Calculated properties

## SbZr3 [No. 223]
PBE results
density: 7.40 g/cm³
energy above competing phases: 79 meV/atom
cohesive energy: 5.74 eV/atom
states at Fermi level: 1.43 per eV per atom

## Fe2O4V [No. 12]
r²SCAN+U results
volume: 10.8 Å³/atom

## Gd2CF2 [P-3m1]
r2SCAN results
largest atomic moment: 6.92 μB
magnetisation: 0.00 T
lead of parallel spins over the best other order: -4 meV per magnetic atom

## Br4CrCs2 [No. 139]
r²SCAN+U results
density: 3.44 g/cm³
energy above competing phases: 24 meV/atom